## ferroelectric orthorhombic HfO2, aluminum–nitrogen defect pair (Al_Hf–N_O), charge +3, spin 1/2, on the O site with 3 Hf at a mean 2.10 Å, about C1 symmetry, nucleus: Hf with 7 O at 2.06 to 2.29 Å, 3.08 Å from the atom with the most spin
r2SCAN on HSE06 geometries results
remark: the electron may be partly the host's own
net spin within the atom's Voronoi cell: 0.011 electrons

## amorphous gallium zinc oxide with an atomic Ga:Zn ratio of 1:5, O atom (bonded to 4 Zn; 3.54 Å from the defect) at an O vacancy holding one H (charge -1; as H on metal; the missing O was bonded to 4 Zn; nearest metals Zn at 1.6 Å, Zn at 1.7 Å, Zn at 1.7 Å, Zn at 2.2 Å and Zn at 3.5 Å)
r2SCAN results
remark: such values missed their lab check; a learned potential made the glass; metals trap two of the electrons, and in HSE06 such forms are almost never as stable as charge +1
¹⁷O quadrupolar coupling constant C_Q: -3.16 MHz
ηQ: 0.53

## YAl3N4 (Cm), Ce on Y's site, an ordered alloy
G0W0@r2SCAN + r2SCAN relaxation energies results
remark: less sure for a partly filled d or f shell; the host's gap may be too narrow; a doubtful quasiparticle; not converged with the cell's size; not checked against measurements
transition level ε(+/0) measured from the VBM: 2.58 eV

## the reaction CCHCHCHC* → CCHCHCC* + H* on Si-terminated Mo5Si3(110)
harmonic transition-state theory on rev-vdW-DF2 results
remark: this method missed its lab check on barriers; the barrier may be too low, as DFT didn't follow the whole path; a much lower path may exist
log10(kf/s⁻¹) at 200 °C: -0.5
log10(kf/s⁻¹) at 300 °C: 2.1
log10(kf/s⁻¹) at 400 °C: 3.9
common logarithm of the rate constant of the back reaction in s⁻¹ per site, at 300 °C and unit coverages: 4.4

## MgO (Fm-3m), vanadium (V, which isn't a vacancy) on Mg's site, net spin 2 μB at charge +1 and 3 μB at charge 0
r2SCAN results
remark: this method missed its lab check
transition level ε(+/0) measured from the VBM: 3.01 eV
transition level ε(+/0) measured down from the CBM: 2.69 eV

## amorphous In-Ga-Zn oxide (In:Ga:Zn = 4:1:1), In atom (neighbours O at 2.04, 2.09, 2.12, 2.16 and 2.37 Å; nearest metal In at 2.98 Å; 2.83 Å from the defect) at an O vacancy holding one H (charge 0; as H on metal; the missing O was bonded to 3 In; nearest metals In at 1.9 Å, In at 2.3 Å, In at 2.8 Å, In at 3.1 Å and Ga at 3.1 Å)
LAK on r2SCAN geometries results
remark: a learned potential made the glass; the structure isn't a minimum in HSE06; this form is never the stable one in HSE06
integrated s spin density within the atom's PAW sphere: 0.004 electrons
on-site p spin magnetisation within the PAW radius: 0.003 electrons
d-projected spin population within the atomic PAW sphere: 0.001 electrons

## amorphous indium zinc oxide with an atomic In:Zn ratio of 1:3, O atom (bonded to 1 In and 3 Zn; 3.05 Å from the defect) at interstitial H (charge -1; as a hydroxyl; nearest metals Zn at 2.3 Å, Zn at 2.5 Å, Zn at 2.7 Å, In at 2.7 Å and In at 2.7 Å)
HSE06 on r2SCAN geometries results
remark: such values missed their lab check; a learned potential made the glass; it may ionize in a larger cell; metals trap two of the electrons, and in HSE06 such forms are almost never as stable as charge +1
¹⁷O quadrupolar coupling constant C_Q: 2.27 MHz

## gas-phase ion-pair formation e⁻ + LaH(OiPr)2 → La(OiPr)2⁺ + H⁻ + e⁻
r2SCAN-D4//ωB97X-D3(BJ) results
remark: not checked against measurements
thermochemical reaction threshold ΔE(0 K): 6.68 eV

## AlH(CH3)2* → AlH(CH3)* + CH3* over NiAl(110) terminated by Al and Ni, acac precoverage 2.4 nm⁻², 1.64 nm² cell, acac: acetylacetonate
r2SCAN+rVV10//rev-vdW-DF2 results
remark: this method puts whole depositions too far uphill; an adsorbed state may be short-lived
surface reaction energy ΔE, each adsorbate in its own cell: -0.44 eV

## TiN (Fm-3m, no. 225), ordered alloy with Al substituting for 1 of 8 Ti atoms, neutral Ti7AlN8 cell of symmetry Fm-3m, in tension along [100], other stresses relaxed
PBEsol results
remark: not checked against measurements; earlier instabilities weren't tested; the pure host has one before its peak
ideal tensile strength (ITS, first local maximum in true stress): 34.5 GPa
engineering strain at the peak of the tensile stress–strain curve: 15 %
ideal tensile strength change (σ_alloy − σ_host)/σ_host: -2.8 %

## Al(CH3)3 adsorbed on Al-terminated Al3Ta(110) precovered with 8.6 CH3O per nm², 1.4 nm² cell
rev-vdW-DF2 results
remark: this method missed its lab check on clean surfaces; an adsorbed state may be short-lived; the layer has a lower arrangement that the search missed
adsorption energy E_ads (negative = bound): -0.46 eV

## amorphous gallium zinc oxide with an atomic Ga:Zn ratio of 2:1, O atom (bonded to 1 Ga and 3 Zn; 3.20 Å from the defect) at interstitial H (charge +1; as a hydroxyl; nearest metals Zn at 2.4 Å, Zn at 2.5 Å, Ga at 2.6 Å, Zn at 2.7 Å and Ga at 3.0 Å)
r2SCAN results
remark: not checked against measurements; a learned potential made the glass; includes a lasting rearrangement of the glass; without the cell's charged background, about 0.2 eV higher per unit of positive charge; with the core hole its sign may differ
O 1s binding energy shift without final-state effects, relative to the O average in the defect-free film: 0.43 eV
change in the atom's initial-state O 1s binding energy on introducing the defect: -0.12 eV

## uncoated RuAl(110) substrate, ordered monolayer of the carboxylic acid C3H6O2 (R-COOH → RCOO* + ½ H2, R = ethyl), 3.19 molecules per nm², 2 per cell
BEEF-vdW on rev-vdW-DF2 geometries results
remark: not checked against measurements; r2SCAN+rVV10's magnetism here may be an artefact
reaction energy per molecule relative to the uncoated surface and gas-phase molecules (negative = favorable): -1.13 eV
substrate workfunction (WF) before SAM deposition: 4.91 eV

## α-cristobalite SiO2(101) with 4.9 single silanols per nm², band of the O-H stretch of weakly hydrogen-bonded OH bonded to Si (the higher in wavenumber of 2 such; 2 modes per cell) at the reacting site before the step O-H* + Hf(MeCp)2Me(OMe) → O-Hf(MeCp)2(OMe)* + CH4, 1.6 nm² cell
PBEsol results
mean internuclear distance r of the bonds taking part in the stretch: 0.979 angstrom

## MgZnSe2 (P-4m2, no. 115), boron incorporated on the selenium sublattice (B_Se), an ordered alloy
DD-RSH-CAM results
remark: this charge state isn't settled
shortest B–Zn bond length, q = -2: 2.04 angstrom
off-center displacement of B (charge state -2): 0.06 angstrom

## atomic I adsorbed on Si-terminated MnP-type RhSi(011) (axes b < a < c) precovered with 8.8 I per nm², 1.58 nm² cell
r2SCAN+rVV10//rev-vdW-DF2 results
remark: the same calculation in rev-vdW-DF2 missed its lab check on clean surfaces; the layer rearranges into a higher form than its reference, and a lower one may exist
adsorption energy E_ads (negative = bound): -0.90 eV
shift in adsorption energy vs. the clean surface (positive if weaker): 1.69 eV